First-principles data

bare Mo(110) versus amorphous SiO2 with 4.1 OH per nm², initial uptake of MoCl5 after the inhibitor diethyl disulfide (100 Pa; a full layer wherever it stays), precursor at 10 Pa
functional: transition-state theory on r2SCAN+rVV10 (no better than guessing on published processes)
remark: this method missed its lab check on sticking probabilities; first steps on ideal surfaces, not a film's selectivity; one patch of a glass that a learned potential made; the slab has a lower form; this approach missed its lab check on selectivity; uptake on Mo(110) is rough; uptake on SiO2 may be too low
log10 of the uptake rate ratio of Mo(110) to SiO₂ at 250 °C: 1.0
log10 of the uptake rate ratio of Mo(110) to SiO₂ at 400 °C: 1.8
log10 of the uptake rate ratio of Mo(110) to SiO₂ at 550 °C: 2.2